DFT results

With HSE06, we obtain for Br4CsF4Fr3 (Amm2) an atomic volume of 33.1 Å3/atom.